Simulation summary

Compound  System  Functional  Remark  Result
gas-phase reaction WCl5 + cyclo[OSiH2OSiH2OSiH2OSiH2] → W(OSiH2OSiH2OSiH2OSiH2Cl)Cl4  second reactant: a molecular model of a siloxane ring of four Si; surface modeled: silica  PBE0-D3(BJ)//ωB97X-D3(BJ)  not checked against measurements; the new group bends back onto the metal, which a surface may not allow; strong spin-orbit coupling is left out  ΔrH(298 K) -58.6 kJ mol⁻¹
amorphous oxide of In and Zn in the atomic ratio 5:1  Zn atom (bonded to 4 O; 3.82 Å from the defect) at interstitial H (charge -1; as H on metal; nearest metals Zn at 1.7 Å, In at 1.9 Å, In at 2.3 Å, In at 3.1 Å and In at 3.4 Å)  r2SCAN  not checked against measurements; a learned potential made the glass; usually not the lowest form at this charge; without the cell's charged background, about 0.2 eV higher per unit of positive charge; with the core hole its sign may differ  initial-state Zn 1s binding energy relative to the average for zinc in the defect-free film -0.35 eV; defect-induced initial-state shift in the Zn 1s binding energy of the same atom 0.09 eV
c-BN:Ge (F-43m) with Ge_N on 1.56% of N sites, 1.3×10²¹ cm⁻³  non-SOC calculation, ordered array of charge-neutral dopants, undoped r2SCAN cell parameters, dopant point group 3m  r2SCAN  not checked against measurements; another form is close in energy, and other methods may prefer it  theoretical mean energy of the second-lowest minority-spin Ge p level in the gap (above the valence band edge) 2.78 eV; theoretical bottom of the second-lowest minority-spin Ge p level in the gap (above the valence band edge) 2.63 eV; theoretical top of the second-lowest minority-spin Ge p level in the gap (above the valence band edge) 3.01 eV; filling of the second-lowest minority-spin Ge p level in the gap 0.0 %; share on Ge of the second-lowest minority-spin Ge p level in the gap 36 %
SiH3Cl adsorbed on the I-precovered (5.6 nm⁻²), Si-terminated (112) surface of tetragonal MoSi2  slab cell with a surface area of 1.24 nm²  optB88-vdW//rev-vdW-DF2  the same calculation in rev-vdW-DF2 missed its lab check on clean surfaces; the surface itself rearranges  adsorption energy E_ads (negative = bound) -0.29 eV; adsorption energy relative to that on the clean surface (positive = destabilized) 0.11 eV